Computed values

TiSi (space group No. 62), Nᵢ diffusion, at the highest-energy saddle point for 3D diffusion, N coordinated by 1 Si and 3 Ti by r2SCAN meta-GGA -> minimum N-Si distance 1.70 Å, minimum N-Ti distance 1.87 Å, distance between the N atom and the closest Si site of the perfect lattice 1.31 Å, jump length of N 1.94 Å
RhSi (space group No. 62), Nᵢ diffusion, at the highest-energy saddle point for 3D diffusion, N coordinated by 2 Si and 2 Rh by r2SCAN meta-GGA -> minimum N-Si distance 1.77 Å, minimum N-Rh distance 2.00 Å, distance between the N atom and the closest Rh site of the perfect lattice 1.59 Å, jump length of N 2.82 Å
Ni₃Si (space group No. 221), N bound to the Si vacancy, N coordination: 1 Si + 4 Ni by r2SCAN meta-GGA -> minimum N-Si distance 1.81 Å, minimum N-Ni distance 1.83 Å, N distance to the closest unrelaxed Si site (occupied sites only) 1.54 Å, d(N–nearest vacant Si site) 1.9 Å
Pd₂Si (space group No. 189), Nᵢ diffusion, at the highest saddle for diffusion along [001], N next to 1 Si and 2 Pd, host Si displaced off the lattice sites by r2SCAN meta-GGA -> minimum N-Si distance 1.66 Å, minimum N-Pd distance 2.12 Å, off-centre distance of nitrogen from the closest ideal silicon site (vacated) 1.12 Å
nitrogen incorporated interstitially at the boundary between (113) twins in the C54 phase of TiSi₂, coverage of 2.79 solute atoms per nm², with c the longest axis and a the shortest by r2SCAN meta-GGA -> minimum N-Si distance 1.81 Å, minimum N-Ti distance 2.01 Å, Bader charge q_B of the N impurity -2.07 e, change in grain boundary normal expansion with respect to the clean boundary 0.11 Å
N at the asymmetric 104° grain boundary (2 -3 5)/(-1 0 -1) in MnP-type NiSi, lowest-energy solute arrangement identified, 3.16 per nm² by r2SCAN meta-GGA (remark: the solute changed the boundary's structure; a lower structure may exist; may depend on the cell's size) -> minimum N-Si distance 1.67 Å, average Bader charge of the N solute atoms -2.33 e, average Voronoi volume of the N solute atoms 10.4 Å³
interstitial N at the (112)[1-10] symmetric tilt grain boundary in C11b MoSi2, 4.89 solutes per nm² of boundary by r2SCAN meta-GGA (remark: the solute changed the boundary's structure) -> minimum N-Si distance 1.71 Å, Bader charge q_B of the N impurity -2.34 e, change in grain boundary normal expansion with respect to the clean boundary 0.68 Å